Crystal, Symmetry, Theory, Volume [Å3/atom]
MnAgOF3, P21, PBE+U, 13.3